Calculated properties

titanium mononitride by DFT-r2SCAN (remark: without LO-TO splitting) → highest optical phonon frequency at Γ 522 cm⁻¹